Simulation summary

compound & system & method & remark & energy of mixing from YCl and YI as such sheets [meV/atom] \\
\hline
Y$_{3}$ICl$_{2}$ & atomically thin sheet & MACE-MPA-0 (machine-learned potential) & doubtful: the cell and its end members may not have kept one structure & -7.747 \\
Y3I2Cl & sheet & MACE-MPA-0 (machine-learned potential) & doubtful: the cell and its end members may not have kept one structure & -1.715 \\